First-principles data

- Sn4TiS4Se6 [P3m1, no. 156], under 4 GPa pressure: rVV10 min. optical phonon freq. at Γ (imag. as negative) 19.11 1/cm
- Sr2MgIn3 [Cm, no. 8]: MACE-MPA-0 (machine-learned potential) min. optical phonon freq. at Γ (imag. as negative) 56.44 1/cm
- Cu2HgGeTeSSe2 [P1, no. 1]: DFT-r2SCAN min. optical phonon freq. at Γ (imag. as negative) 31.37 1/cm
- tiemannite (mercury selenide), (110)-plane biaxial strain: +2%, cell clamped out of plane: DFT-r2SCAN min. optical phonon freq. at Γ (imag. as negative) 101.4 1/cm
- AuInSb [P3m1, no. 156]: DFT-PBEsol min. optical phonon freq. at Γ (imag. as negative) 96.35 1/cm, ρ_ab (phonon-limited, 300 K) 21.57 uOhm cm, e-ph resistivity at 300 K (I ∥ c) 22.27 uOhm cm, electron-phonon coupling constant λ 1.164, electron MFP at 300 K 4.170 nm
- Li2GaF5 [P4/mmm, no. 123]: HISS min. optical phonon freq. at Γ (imag. as negative) -291.4 1/cm
- AgInSn2 [P4/mmm]: AM05 min. optical phonon freq. at Γ (imag. as negative) 39.47 1/cm
- LiZn2GaCd [I-4m2, no. 119]: HISS (remark: doubtful: it relaxed to a cell whose proportions differ from the given one's by over 8%) min. optical phonon freq. at Γ (imag. as negative) 58.25 1/cm
- ScTi2RuN [I4/mcm, no. 140]: SevenNet-0 (machine-learned potential) min. optical phonon freq. at Γ (imag. as negative) -51.88 1/cm
- lanthanum dicarbide [I4/mmm, no. 139], at the lattice parameters of EuC2: DFT-PBEsol min. optical phonon freq. at Γ (imag. as negative) 314.6 1/cm
- HgMg4S5 [I-4m2, no. 119]: DFT-PBEsol min. optical phonon freq. at Γ (imag. as negative) 34.17 1/cm, mean clamped-ion dielectric constant 4.916, isotropically averaged refractive index n(λ → ∞) 2.217, birefringence Δn (n_e − n_o) -0.061
- TaS2 [R-3m], -2.4% uniaxial strain along [1-100]: HSE06+D3(BJ) min. optical phonon freq. at Γ (imag. as negative) 238.6 1/cm
- Cs4Zn2SnSi [Amm2, no. 38]: LC-ωPBE+SOC min. optical phonon freq. at Γ (imag. as negative) 33.47 1/cm
- Mo2Al [Fmmm, no. 69]: DFT-PBEsol min. optical phonon freq. at Γ (imag. as negative) -32.47 1/cm
- ScZrZn6 [P-6m2, no. 187]: DFT-PBEsol min. optical phonon freq. at Γ (imag. as negative) 57.16 1/cm, ρ_ab (phonon-limited, 300 K) 27.66 uOhm cm, e-ph resistivity at 300 K (I ∥ c) 24.60 uOhm cm, electron-phonon coupling constant λ 0.333, electron MFP at 300 K 7.893 nm
- In4GaAs5 [Imm2, no. 44], uniaxial strain ε = -1% along [100]: PET-OMAD-S (machine-learned potential) min. optical phonon freq. at Γ (imag. as negative) 42.77 1/cm